Calculated properties

cadmium zinc selenide Cd5ZnSe6 [R3], indium on the cadmium site (site 2 of 3), substitution level 1/10 | PBEsol | substitution energy: 0.84 eV
A15 V3Ir [Pm-3n], iron on the iridium site, substitution level 1/8 | PET-OMat-S (machine-learned potential) | substitution energy: 1.37 eV
α-CdIn2Se4, silver on the cadmium site, substitution level 1/4 | PBEsol | substitution energy: 1.72 eV
rutile IrO2, silicon on the iridium site, substitution level 1/8 | PBEsol | substitution energy: -4.83 eV
Ga2AlAsSb2 [P21], germanium on the gallium site (next to 4 Sb), substitution level 1/8 | PBEsol (remark: doubtful) | substitution energy: 0.79 eV
cesium osmium oxide CsOs2O6 [I41/amd], hydrogen on the oxygen site, substitution level 1/24 | SevenNet-l3i5 (machine-learned potential) | substitution energy: 1.97 eV
Cu3TeS3Cl [R3m], Se substituting for Cl, under +0.8% of biaxial strain in the (0001) plane, 1 in 4 | PBE | substitution energy: 1.37 eV
tantalum niobium oxide TaNbO5 [Pm], nitrogen on the oxygen site (site 5 of 5), substitution level 1/20 | PBE | substitution energy: 4.58 eV
ZrCl4 [P-1], Br substituting for Cl (1-fold site), 1 in 24 | LDA | substitution energy: 0.36 eV
GeSi4 [Cm], Al substituting for Si (site 1 of 8), 1 in 24 | MACE-MPA-0 (machine-learned potential) | substitution energy: 0.48 eV
HfZrTi2S8 [Pm], Cu substituting for Ti (site 1 of 2), 1 in 4 | PBE (remark: doubtful: it includes the strain energy of another functional's geometry) | substitution energy: 5.27 eV
A15 Nb3Al, molybdenum on the niobium site, substitution level 1/24 | PBEsol | substitution energy: -0.04 eV
indium aluminum nitride InAl2N3 [Cm], oxygen on the nitrogen site (site 2 of 6), substitution level 1/18 | r2SCAN+D3(BJ) (remark: doubtful: it includes the strain energy of another functional's geometry) | substitution energy: -1.54 eV
indium sulfide InS [P63/mmc], silicon on the indium site, substitution level 1/16 | PBE+D3(BJ) | substitution energy: 1.33 eV
CdZn5STe5 [P3m1], aluminum on the cadmium site, substitution level 1/4 | SevenNet-0+D3(BJ) (machine-learned potential) | substitution energy: -0.35 eV
MgSnSSe [R3m], aluminum on the magnesium site, substitution level 1/7 | PBE (remark: doubtful: it includes the strain energy of another functional's geometry) | substitution energy: 1.55 eV
SrAg4AsSb [R3m], tellurium on the arsenic site, substitution level 1/4 | LDA (remark: doubtful: it includes the strain energy of another functional's geometry) | substitution energy: 0.04 eV
ordered GaTe0.5Se0.5 [R3m], bismuth on the tellurium site, ε_biaxial = -1%, strain plane (0001) in the ordered-cell basis, doping level 1/7 | PET-MAD-S 1.6+D3(BJ) (machine-learned potential) | substitution energy: 1.35 eV
ordered MgGe0.5Si0.5O3 [R3], indium on the silicon site, substitution level 1/4 | PET-OMat-S (machine-learned potential) | substitution energy: 5.37 eV
In2AlGaSb3As [P1], Sn substituting for In (next to 1 As and 3 Sb), 1 in 8 | r2SCAN (remark: doubtful) | substitution energy: 1.02 eV
tungsten molybdenum sulfide W2MoS6 [P1], tantalum on the molybdenum site, substitution level 1/4 | MACE-MPA-0+D3(BJ) (machine-learned potential) | substitution energy: -0.45 eV
titanium selenide Ti3Se4 [P63/m], sulfur on the selenium site (4-fold site), substitution level 1/16 | r2SCAN | substitution energy: -0.43 eV
HfSSe [P3m1], tellurium on the sulfur site (site 3 of 3), substitution level 1/12 | LDA (remark: doubtful: it includes the strain energy of another functional's geometry) | substitution energy: 1.42 eV
ordered Hf0.5Zr0.5SSe [P3m1], chlorine on the sulfur site (next to 3 Hf), substitution level 1/8 | LDA (remark: doubtful: it includes the strain energy of another functional's geometry) | substitution energy: -0.21 eV